{"compound": "monoclinic Se2S", "space_group": "P21, #4", "system": "-1.2% biaxial strain in the (001) plane", "method": "DD-PBE0", "calculated minimum direct band gap [eV]": 2.548}
{"compound": "tetragonal K2NbBr2I4", "space_group": "I4/mmm, #139", "method": "vdW-DF3-opt2", "mean atomic volume [Å3/atom]": 36}